Sn diffusion along the coincidence interface of Rh(111) with Ti-terminated TiN(111), matched at 16:13 surface cells, rotated by 13.9°, TiN strained by -0.4% and -0.4%
functional: RPBE
remark: the same calculation in r2SCAN missed its lab check; an idealized interface; metastable, as the host can rebuild around the defect
migration barrier of the pair of substitutional Sn and a vacancy on Rh sites (along [-101]): 1.77 eV
migration barrier of the pair of substitutional Sn and a vacancy on Rh sites (along [1-21]): 1.77 eV